DFT results

Within r2SCAN molecular dynamics, the recoil ejection of SiCl from the surface of dimerized Si(100) (2×1) carrying 3.4 Cl atoms/nm² on former H sites of an adlayer of one H per dimer atom (SiCl recoiling as a unit along the outward normal, bound to the surface by 3 Si–Si bonds, its Si initially 1.96 Å below the uppermost atom, 1.18 nm² supercell at 0 K) (remark: not checked against measurements) is found to have an estimated final outward KE of escaped SiCl following a recoil of 10.13 eV of 0.58 eV and an estimated final outward KE of escaped SiCl following a recoil of 11.38 eV of 3.09 eV.